Calculated properties

When SrAuO2 (space group R-3m, rhombohedral) is calculated with DFT-PBEsol (remark: without LO-TO splitting), the top zone-centre optical mode is 679 cm⁻¹.
When Ti2Ru4Ni2B (space group I4/mmm, tetragonal) is calculated with MACE-MPA-0 (machine-learned potential) (remark: without LO-TO splitting), the top zone-centre optical mode is 626 cm⁻¹.